Simulation summary

formula	symmetry	theory	result
Y2Ta4Al3N3	C2/c	r2SCAN	average atomic basin volume of yttrium from Bader analysis 14.6 Å3; average atomic basin volume of tantalum from Bader analysis 16.4 Å3; average atomic basin volume of aluminum from Bader analysis 18.7 Å3; average atomic basin volume of nitrogen from Bader analysis 11.1 Å3
AgCoMnCl₆	P3̄1c	r2SCAN+U	average atomic basin volume of silver from Bader analysis 18.0 Å3; average atomic basin volume of cobalt from Bader analysis 10.5 Å3; average atomic basin volume of manganese from Bader analysis 10.2 Å3; average atomic basin volume of chlorine from Bader analysis 26.4 Å3
SrNiPdGe₂	I4̄m2	r2SCAN	average atomic basin volume of strontium from Bader analysis 18.0 Å3; average atomic basin volume of nickel from Bader analysis 15.6 Å3; average atomic basin volume of palladium from Bader analysis 20.3 Å3; average atomic basin volume of germanium from Bader analysis 20.3 Å3
FePd₁₅Bi₄	P4/mmm	r2SCAN	average atomic basin volume of iron from Bader analysis 11.2 Å3; average atomic basin volume of palladium from Bader analysis 16.5 Å3; average atomic basin volume of bismuth from Bader analysis 18.8 Å3
Hg₂InBi₅	Cm	r2SCAN+rVV10	average atomic basin volume of mercury from Bader analysis 28.4 Å3; average atomic basin volume of indium from Bader analysis 26.0 Å3; average atomic basin volume of bismuth from Bader analysis 31.6 Å3
Mg₃₀MnNbO₃₂	P4/mmm	r2SCAN+U	average atomic basin volume of magnesium from Bader analysis 4.5 Å3; average atomic basin volume of manganese from Bader analysis 9.0 Å3; average atomic basin volume of niobium from Bader analysis 13.7 Å3; average atomic basin volume of oxygen from Bader analysis 14.0 Å3
BaPd₂Ga	P6₃/mmc	r2SCAN	average atomic basin volume of barium from Bader analysis 28.6 Å3; average atomic basin volume of palladium from Bader analysis 23.4 Å3; average atomic basin volume of gallium from Bader analysis 19.2 Å3
Na3BaSr2Sb2As	Amm2	r2SCAN+rVV10	average atomic basin volume of sodium from Bader analysis 10.7 Å3; average atomic basin volume of barium from Bader analysis 31.2 Å3; average atomic basin volume of strontium from Bader analysis 22.9 Å3; average atomic basin volume of antimony from Bader analysis 58.0 Å3; average atomic basin volume of arsenic from Bader analysis 55.2 Å3